Calculated properties

Rb₂GeClI₂Br in Immm was studied in vdW-DF2, where its volume per atom equals 40.9 Å^3/atom. CoNi₂Pt₂Pd in I-4m2 was studied in r²SCAN, where its volume per atom equals 13.1 Å^3/atom. ordered BaSi₀.₇₅Ge₀.₂₅N₂ in P-4 was studied in r²SCAN, where its volume per atom equals 14.8 Å^3/atom. Within PET-MAD-S 1.6 (machine-learned potential), Li₂MgZrSe₃S in Pm is found to have a volume per atom of 19.9 Å^3/atom. Within r²SCAN, Ba3MgCd3Au4 in Cm is found to have a volume per atom of 27.2 Å^3/atom. Within PET-OMAD-S (machine-learned potential), ordered Zn₁.₅Hg₀.₅GeTe₄ in C2 is found to have a volume per atom of 29.7 Å^3/atom. Sr₂AgB₂S₆ in C2/m was studied in r²SCAN, where its volume per atom equals 21.6 Å^3/atom. SrCaIr4In4 in Cmmm was studied in GGA-PBEsol, where its volume per atom equals 21.6 Å^3/atom. Within r²SCAN, Ba2HgAs2 in Cmc21 is found to have a volume per atom of 32.9 Å^3/atom. Within SevenNet-0+D3(BJ) (machine-learned potential), ZnIn₂SiN₄ in I-42m is found to have a volume per atom of 13.0 Å^3/atom. Within r²SCAN, Y₄CuIn in P2₁/m is found to have a volume per atom of 27.0 Å^3/atom. Hf5Zr3Pt2Cu2 in Cm was studied in MACE-MPA-0 (machine-learned potential), where its volume per atom equals 19.4 Å^3/atom.